First-principles data

Compound & Symmetry & System & Method & Remark & Result & observed \\
\hline
SbNbO4 & Cmmm & at 4 GPa & DFT-r2SCAN & - & softest optical mode frequency at q = 0 (negative if unstable) -258.7 cm-1 & - \\
BiNiO2S & P4mm & - & AM05 & - & DOS near EF (about ±0.2 eV) 0.692 states/eV per atom; max. atomic spin moment ms 0.000 Bohr magnetons & - \\
HfPtTe4 & P2/m & - & PBE+D3(BJ) & - & DOS near EF (about ±0.2 eV) 0.381 states/eV per atom & - \\
LuNbO4 & P21 & - & PBE0@PBE & - & calculated Eg 5.56 eV & - \\
KLiH2O2 & Pm & - & HSE06@PBE & - & calculated minimum direct band gap 4.777 eV & - \\
ordered Ga0.5Al1.5O3 & R3 & uniaxially strained by -2% along [0001] & DFT-PBE & - & avg. transverse strain εT 0.398 % & - \\
Fe7Ru & P-6m2 & at 4 GPa & PET-OMat-S (machine-learned potential) & - & mean atomic volume 10.5 Å3/atom & - \\
MnNbS4 & P-6m2 & - & PBE+D3(BJ) & not the ground state & DOS near EF (about ±0.2 eV) 0.704 states/eV per atom; spin polarization around the Fermi energy 29.95 %; max. atomic spin moment ms 1.272 Bohr magnetons & - \\
ZrGeTe4 & Cmc21 & - & r2SCAN+D3(BJ) & - & maximum first-shell bond length around germanium 2.854 Å & - \\
10H-SiC & P3m1 & (0001) plane strained biaxially by +3.6% & DFT-PBEsol & - & static dielectric constant ε0 11.0 & unstrained SiC (α, P63mc): static permittivity = 9.7 (298 K, DC) \\
CdZnW2O8 & P2 & (100) plane strained biaxially by +1.5% & DFT-PBEsol & doubtful & electron effective mass 1.98 m_e & - \\
Mg2MnSe3 & C2/m & biaxially strained by +2% in the (100) plane, cell otherwise fixed & DFT (LDA) & - & net spin moment 0.00 μB per atom & - \\